Calculated properties

When MgZnSi2N4 (Pc) is calculated with r2SCAN (remark: doubtful: it includes the strain energy of another functional's geometry), the excess enthalpy over a mechanical mixture of Pna21 MgSiN2 and Pna21 ZnSiN2 is -2.711 meV atom⁻¹.

We ran r2SCAN on the α-cesium bifluoride (100) surface (9.2 Å film) (remark: doubtful: it includes the strain energy of another functional's geometry) and found that its surface energy γ is 0.2 J/m2.

When an isolated sheet of Hf2TiS6 (C2/m, monoclinic) (2 layers) is calculated with HSE06, the calculated direct band gap is 1.470 eV.

We ran PET-OMAD-S (machine-learned potential) on the ordered WGe0.5Si1.5 (010) surface (Amm2, orthorhombic) (4.6 Å film) and found that its surface energy γ is 2.1 J/m2.

We ran PBEsol on MgCdZnO3 (Cm, monoclinic) and found that its K_0 is 120 GPa.

We ran PBEsol+D3(BJ) on a neutral As vacancy (next to 3 Al and 1 Ga) in GaAl3PAs3 (Pm) (32-atom cell, from the pure elements) (remark: doubtful: it includes the strain energy of another functional's geometry) and found that its defect formation enthalpy ΔH_f is 3.7 eV.

We ran revPBE on the In2GaTe2Se (11-20) surface (P3m1, trigonal) (8.4 Å film) and found that its work function is 4.1 eV.

We ran PBEsol on the tetragonal tungsten trioxide (100) surface (P4/ncc, tetragonal) (7.9 Å film) and found that its calculated bandgap energy is 1.6 eV. Measurements on bulk WO3 (P21/c) find a band gap of 2.6 eV.

When substitutional S on the As site (site 2 of 4) in Ge3As4 (P31c, trigonal) (1 in 16) is calculated with PBEsol, the lattice parameter along the a axis is 10.26 Å, the c-axis lattice parameter is 7.404 Å, the avg. dopant–NN distance (3 neighbors) is 2.414 Å and the ΔV_atom/V_atom is -0.791 %.

We ran r2SCAN on substitutional B on the N site (next to 4 Nb and 2 Ta) in ordered Ta0.5Nb0.5N (Imm2, orthorhombic) (5% B) (remark: doubtful) and found that its density of states N(E) averaged over approximately E_F ± 0.4 eV is 0.205 states/eV per atom.

When the (110) surface plane of vacancy-ordered double perovskite cesium hexachlorotungstate(IV) (Fm-3m, cubic) (3.6 Å film) is calculated with r2SCAN, the mean nearest-neighbour distance is 2.622 Å, the slab thickness d between the centres of the outermost atoms is 3.379 Å and the min. internuclear distance is 2.382 Å.

We ran r2SCAN on substitutional Mg on the Ag site in Na3AgIn2 (Fd-3m, cubic) (1 in 4) and found that its density of states N(E) averaged over approximately E_F ± 0.4 eV is 0.331 states/eV per atom.

When the NbW3Ti2C6 (010) surface (C2/m, monoclinic) (9.2 Å film) is calculated with PBE (remark: doubtful: it includes the strain energy of another functional's geometry), the surface energy γ is 2.8 J/m2.

We ran PBEsol on the AgCu2Al3O6 (100) surface (C2/m, monoclinic) (12.9 Å film) and found that its electron affinity is 5.1 eV.

We ran PBE on the CoNiGeSi (100) surface (P21, monoclinic) (9.2 Å film) and found that its work function is 4.7 eV.

When Br substituting for Te (site 1 of 2) in Zn2SeTe (P2) (1 in 6) is calculated with PBE (remark: doubtful: it includes the strain energy of another functional's geometry), the substitutional energy is 0.3 eV.